We ran r²SCAN on Ir substituting for Sn in MnSn2 (I4/mcm) (1 in 16) and found that its density of states within about 0.4 eV of the Fermi energy is 0.593 states/eV per atom, its near-EF spin polarization is -25.90 %, its total spin moment per cell is 28.22 μB and its max. atomic spin moment ms is 3.753 μB.

When PtS (P42/m) is calculated with HISS, the calculated maximum bandgap in the neighbourhood of the Fermi energy is 1.968 eV and the calculated occupied-unoccupied gap is 1.968 eV. Experiment gives PtS (tetragonal, B17, P42/mmc) a band gap of 0.64 eV (polycrystal, thermal gap, p-type).

When Dy1 Fe4 Si2 (No. 136) is calculated with r²SCAN, the magnetic moment is 1.84 μ_B/atom.

When Al1 Ga5 In1 Sb7 (No. 1) (mid pair) is calculated with HSE, the calculated maximum bandgap in the neighbourhood of the Fermi energy is 0.799 eV, the calculated occupied-unoccupied gap is 0.799 eV and the defect–defect interaction energy (negative if attractive) is -0.044 eV.

We ran GGA-PBEsol on B2 Ge1 Ir2 (No. 139) and found that its atomic volume is 11.6 Å³/atom.

We ran r2SCAN+rVV10 on Rh2Pt4In5Sn3 (Pm) (remark: doubtful: it includes the strain energy of another functional's geometry) and found that its heat of formation is -0.46 eV per atom.

When the (010) surface of Ta5Mo (Cmmm) (20.8 Å film) is calculated with HSE, the calculated bandgap is 0.00 eV.

We ran r²SCAN on a neutral Fe-on-Be antisite (12-fold site) in Be12Fe (I4/mmm) (52-atom cell, Be-rich) and found that its E_form is 0.11 eV.

When Te substituting for Br in Cs2HfBrI5 (I4mm) (1 in 4) is calculated with vdW-DF-cx, the total spin moment per cell is 1 μB and the max. atomic spin moment ms is 0.672 μB.

When the (0 1 0) facet of In2 La3 (No. 71) (film thickness 7.4 Å) is calculated with HSE, the density of states within about 0.2 eV of the Fermi energy is 0.700 states/eV per atom.

When As6 Cu6 Hf2 Zr1 (No. 162) is calculated with HSE, the calculated bandgap is 0.00 eV.

We ran GGA-PBEsol on Au2 S3 Se1 Sn1 Sr1 (No. 1) (remark: doubtful: the cell and its end members may not have kept one structure) and found that its E_mix (ref. SrAu2SnSe4 and SrAu2SnS4, both I222) is 2.359 meV/atom.